First-principles data

Calculations on H2 adsorbed on amorphous Al2O3 with 7.2 OH per nm², carrying the product of O-H* + MoCp2H2 → O-MoH2(C5H5)* + CpH (1.11 nm² cell, gas at 10 Pa) with transition-state theory on ωB97M-V//r²SCAN+rVV10 (remark: not checked against measurements; one patch of a glass that a learned potential made; the slab has a lower form) yield a log10 of the equilibrium fractional coverage by the intact molecule at 250 °C, ignoring reactions of -7.3.